Q: What does sX-LDA give for orthorhombic LiAgCuPS₄ [#39]?
A: The calculated band gap Eg is 2.77 eV.

When HfSiO4 (amorphous) is measured, the band gap is 6.0 eV.
Q: What does DSH give for hafnon (HfSiO₄)?
A: The calculated band gap Eg is 8.66 eV.